r2SCAN+rVV10 with HSE06 band edges predicts that Te on Se's site in Ge4Se3S (space group P-1) (an ordered alloy, on the 2i site with 3 Ge neighbours at a mean 2.56 Å) has a single stable charge state of the dopant of 0.00 e.
HSE06 + one-dimensional multiphonon theory gives Ag on Mg's site in MgO (space group Fm-3m) (net spin 2 μB at charge +1 and 1 μB at charge 0) (remark: other routes probably dominate; depends on where the coupling is taken; such values missed their lab check badly, and real capture can be far faster) a σ_p(T = 300 K) for direct multiphonon capture of a hole at a defect of charge 0 of 1.6e-19 cm², a σ_p(T = 150 K) for direct multiphonon capture of a hole at a defect of charge 0 of 1.9e-19 cm², a σ_p(T = 450 K) for direct multiphonon capture of a hole at a defect of charge 0 of 1.6e-19 cm², a C_p (300 K, direct multiphonon capture, defect charge q = 0 before capture) of 1.2e-12 cm³/s and a thermal activation energy of σ_p near 300 K, hole capture by the defect in charge state 0 of 0.00 eV.
PBEsol on r2SCAN+rVV10 geometries predicts that a free-standing (100) film of 6 cation layers cut from polar orthorhombic (Pca21) HfO2 (polar axis c, 1×2 cell, bare, doped with 2 Dy for Hf and 1 O vacancy per 51 Å² cell, dopants in the middle layers) (remark: not checked against measurements; the doped film is only metastable; includes a rearrangement of a face) has an E_sol(Dy) per Dy, bixbyite Dy₂O₃ absorbed, monoclinic HfO₂ expelled of 0.616 eV per Dy and an absolute change on doping in the vacuum-level difference between the two faces of 0.38 eV.
PBEsol on HSE06 geometries gives the Al–N complex (Al_{Hf}–N_{O}) in HZO (HfZrO₄) (space group Pc, no. 7) (polar orthorhombic phase, Hf and Zr in alternate (001) planes, charge +1, spin 1/2, on the O site with 2 Hf and 1 Zr at a mean 2.11 Å, about C1 symmetry, nucleus: Hf with 7 O at 2.08 to 2.29 Å, 3.13 Å from the atom with the most spin) (remark: the isotropic part lacks core polarization) an isotropic hyperfine coupling constant of ¹⁷⁷Hf of 27.2 MHz and an axial part (A∥ − A_iso)/2 of the ¹⁷⁷Hf hyperfine tensor of 2.69 MHz.
PBEsol ΔSCF on r2SCAN+rVV10 geometries gives a C atom (in C2H5Al; bonded to 2 H and Al) of the adsorbed product of the step O-AlMe2* + O → O-AlMe(CH2)* + OH (earlier: AlMe3 monomer binds at O-H and loses Me as CH4) on hydroxylated α-Al₂O₃(0001) (15.3 bridging OH/nm²) (surface coverage 0.73 nm⁻²) (remark: not checked against measurements; the product may have lower forms; less sure, as electrons probably drifted into a level that the hole pulls down; about the mean of a spin-split line) a C 1s XPS chemical shift vs. gas-phase Al(CH3)3 (its C bonded to 3 H and Al) of -1.67 eV.
PW6B95-D3(BJ)//ωB97X-D3(BJ) gives the gas-phase abstraction Cu(hfac)(vtms) + OH → Cu(Si(CH2)(CH3)2(CHCH2))(hfac) + H2O (hfac: hexafluoroacetylacetonate, vtms: vinyltrimethylsilane, SiC5H12) (remark: the same calculation in ωB97M-V missed its lab check on transition metals' reaction enthalpies) an enthalpy of reaction at 298 K of -70.4 kJ mol⁻¹.
LDA predicts that polar orthorhombic (Pca21) Hf0.5Zr0.5O2 with Sn on 6.25% of the cation sites ((111) film at -2% biaxial strain, one quasi-random Hf15Zr15Sn2O64 cell, uniform polarization reversal with oxygen crossing the cation planes, through Pbcm) (remark: the same calculation in r2SCAN+rVV10 missed its lab check; real films switch at far lower fields) has a forward-switching intrinsic E_c, from the steepest gradient of the energy–polarization path of 17.4 MV/cm and an intrinsic E_c from the steepest slope of the path (backward) of 16.4 MV/cm.
RPBE//rev-vdW-DF2 predicts that AlH(CH₃)₂* → AlH(CH₃)* + CH₃* on Br-precovered, Al-terminated Al₃Ti(110) (8.6 Br/nm²) (surface cell area 1.4 nm²) (remark: the layer has a lower arrangement that the search missed; the barrier may be far too high, as the path may not begin at the reactant's lowest pose; the surface itself rearranges; counts from the reactant's rearranged layer; may include a further rebuilding of the surface; only an estimate, as no saddle converged) has an E_TS − E(gas-phase reactant) of 1.76 eV.
r2SCAN on r2SCAN+rVV10 geometries gives a Ti atom (bonded to 4 I, and to Co and 3 Si of the surface) of intact adsorbed TiI4 on clean CoSi₂(111) surface with Si–Co–Si trilayer termination (surface coverage 0.91 nm⁻²) (remark: partly dissociated, with a bond stretched by over 18%; at best metastable, as a reacted form is lower) a Bader charge on Ti in the ground state of 1.52 e, a final-state Bader charge of Ti, including the core-hole charge of 1.13 e and an increase in the adsorbate's Bader electron population with the core hole (an overestimate of the charge transfer) of 1.23.
HSE06 predicts that the Be–Mg complex (Be_{Si}–Mg_{Si}) in 4H-silicon carbide (space group P6₃mc, no. 186) (4H polytype, charge 0, spin 1, on the hexagonal site of Si and the hexagonal site of Si, about C1 symmetry) (remark: such values missed their lab check; may be spin-contaminated; not corrected for spin contamination) has an axial ZFS D_SS from the spin-spin interaction alone of 1737 MHz and a magnitude of the transverse zero-field splitting from dipolar spin-spin coupling alone of 333 MHz.
HSE06 on r2SCAN geometries predicts that a Zn atom (bonded to 4 O at 1.89 to 2.08 Å) in amorphous Ga-Zn oxide (Ga:Zn = 1:1) (defect-free, quenched sample 3) (remark: such values missed their lab check; a learned potential made the glass; the sign means little, as η is near 1) has a ⁶⁷Zn quadrupolar coupling constant C_Q of 18.9 MHz.
RPBE//rev-vdW-DF2 gives Ni(C₂H₅)Cl(a) → NiCl(a) + C₂H₅(a) at the Al-terminated Ni₂Al₃(101̄1) surface (remark: this method puts whole depositions too far uphill) an energy change of the surface reaction, each species adsorbed on its own of -0.44 eV.
binary-encounter-Bethe (BEB) theory on G0W0 levels//ωB97X-D3(BJ) predicts that gaseous Nb(OEt)3 (name: triethoxoniobium) (remark: not checked against measurements) has a total electron-impact ionization cross section at 50 eV of 28.2 Å², a total electron-impact ionization cross section at 70 eV of 29.8 Å², a total electron-impact ionization cross section at 100 eV of 29.0 Å², a total electron-impact ionization cross section at 200 eV of 23.2 Å², a total electron-impact ionization cross section at 500 eV of 13.7 Å² and a total electron-impact ionization cross section at 1000 eV of 8.35 Å².
HSE06 (relaxed in HSE06) gives interstitial H in amorphous Sn-Zn-O with an Sn/Zn atomic ratio of 1/1 (number of atoms: 155, sample index: 1) (remark: a learned potential made the glass; not checked against measurements; the RPA puts such levels lower in energy) a charge transition level ε(+1/-1) below the CBM using the lowest-energy site of each charge state (-1 state restricted to the hydride) of -1.06 eV and an energy separation E_C − E_T for the +1/-1 transition between the lowest-energy sites of the two charge states of -0.44 eV.
HISS predicts that substitutional W on the Hf site (W_{Hf}) in hafnia (HfO₂) (space group Pca2₁, no. 29) (net magnetization 2 μB (q = -2), 1 μB (q = -3)) (remark: one charge is never the lowest (negative U); such barriers missed their lab check, and real ones can be far lower) has an electron capture barrier E_b (classical, CCD, initial charge state q = -2) of 0.07 eV and a Marcus electron-capture barrier, q = -2 of 0.03 eV.
rev-vdW-DF2 predicts that Al(CH₃)₃ adsorbed on the Mo(110) surface precovered with 6.2 × 10^14 O atoms/cm² (surface cell area 1.12 nm²) (remark: an adsorbed state may be short-lived) has a d_min(Al–Mo), adsorbate Al to surface Mo of 2.74 Å, a d_min(C–Mo), adsorbate C to surface Mo of 2.40 Å, a longest aluminum-carbon bond length in the adsorbate of 2.26 Å and an internal Al-H bond length of the adsorbate of 2.00 Å.
optB88-vdW//rev-vdW-DF2 gives the reaction SiH3N(CH3)2* → SiH2N(CH3)2* + H* on Si-terminated tetragonal MoSi2(112) precovered with 14.5 F per nm² (1.24 nm² cell) (remark: the same calculation in rev-vdW-DF2 missed its lab check on clean surfaces' barriers; the surface itself rearranges; the layer has a lower arrangement that the search missed; the barrier may be too high, as the path starts above the reactants' lowest state; the layer rearranges into a higher form than its reference, and a lower one may exist; may include a further rebuilding of the surface) an E_TS − E_IS, with the adsorbed reactant as initial state of 1.37 eV.
PBEsol on HSE06 geometries predicts that the Ti–vacancy complex (Ti_{Hf}–Vac_{O}) in hafnium silicate (HfSiO₄) (space group I4₁/amd, no. 141) (charge -2, spin 1, about Cs symmetry, nucleus: Ti with 6 O at 2.21 to 2.55 Å, part of the defect and with the most spin) (remark: not checked against measurements) has a quadrupole coupling constant eQV_zz/h for titanium-47 of -16.7 MHz.
RPA@PBEsol//r2SCAN+rVV10 gives the reaction H(surface) + HF(g) → F(surface) + H2(g) on Ge(100) 2×1 with both atoms of every dimer bearing one H, and F in place of 1.6 H per nm² (1.28 nm² surface cell) (remark: r2SCAN+rVV10 missed its lab check on metals) an integral reaction energy at this coverage, averaged from zero coverage of -0.34 eV.
r2SCAN on HSE06 geometries predicts that Zn on Si's site next to interstitial Na in diamond cubic Si (space group Fd-3m) (charge 0, spin 1/2, about Cs symmetry, nucleus: Na with 1 Zn at 2.50 Å and 9 Si at 2.54 to 2.83 Å, part of the defect, 2.77 Å from the atom with the most spin) (remark: probably depends on the cell's size) has a ²³Na NQCC of -1.34 MHz and an atomic spin population (Voronoi partitioning) of 0.015 electrons.
HISS gives an O vacancy near the interface of amorphous La2O3 on amorphous SiO2 (0.3 Å into the amorphous SiO2 from interface 1, total charge +2, reaction: H in the O vacancy + H on a nearby anion → the vacancy + H2) (remark: one path at one site in one model; the H2 is bound to the site; a doubtful saddle; no saddle lies above both ends; the reactants have a lower arrangement; not checked against measurements) a forward activation energy of 1.93 eV.
r2SCAN ΔSCF predicts that the nearest metal to an H on metal at an O vacancy holding one H (charge +1) in amorphous In-Ga-Zn oxide (In:Ga:Zn = 1:3:6) (remark: not checked against measurements; a learned potential made the glass; some sites include a lasting rearrangement of the glass) has a Ga 2p ΔBE spread (1σ over the 13 selected sites that are Ga) of 0.25 eV and a Zn 2p ΔBE spread (1σ over the 9 selected sites that are Zn) of 0.19 eV.
PBEsol ΔSCF on r2SCAN+rVV10 geometries predicts that a C atom (bonded to O and Mo, and to O and 2 Cu of the surface) of intact adsorbed Mo(CO)6 on bare Cu2O(111) (coverage 0.81 per nm²) (remark: not checked against measurements; another termination may be more stable; the surface is metastable, as it has a lower form; partly dissociated, with a bond stretched by over 18%; includes a rearrangement of the slab; a bond of the surface opens; less sure, as electrons probably drifted into a level that the hole pulls down) has a core-level C 1s binding-energy shift relative to C bonded to O and Mo in gaseous hexacarbonylmolybdenum of -1.04 eV.
dielectric-dependent range-separated hybrid r2SCAN predicts that Cl on S's site beside Cl on S's site in the same plane in free-standing monolayer 2H-MoS₂ (remark: a charge is only barely stable) has a favored charge state with the Fermi energy at the gap centre of 1 e, a most positive stable charge state of 2 e and a minimum stable defect charge q_min of -1 e.